{"formula": "Zr6RhSn", "sg": "Pm-3", "case": "Pt substituting for Rh, 1 in 4", "xc": "PET-OMat-S (machine-learned potential)", "ΔE_sub [eV]": -1.08}